Compound; Case; Theory; Remark; E_TS(covered) − E_TS(clean), both relative to the gas phase [eV]
*CH3OH → *CH3O + *H on (CH3)3CN*-precovered Mo(110), 2.9 (CH3)3CN* nm⁻²; in-plane cell area 1.75 nm²; RPBE//rev-vdW-DF2; the clean surface's cell may differ in width; 0.63
the reaction Ru(acac)2(CO)2* + O* → Ru(acac)(CO)2* + CH3C(O)2CHC(CH3)O* on Ru(10-15) precovered with 5.9 O per nm²; 1.69 nm² cell, acac: acetylacetonate; optB88-vdW//rev-vdW-DF2; "the same calculation in rev-vdW-DF2 missed its lab check on clean surfaces' barriers; the barrier may be too high, as the path starts above the reactants' lowest state; the saddle has no imaginary mode on a rigid slab; the layer rearranges into a higher form than its reference, and a lower one may exist; the search may have missed a lower arrangement of the layer; the clean surface was searched harder than the layer; DFT didn't follow the whole path; the clean surface's cell may differ in width; the clean surface's value is doubtful; it binds differently on the clean surface"; 2.77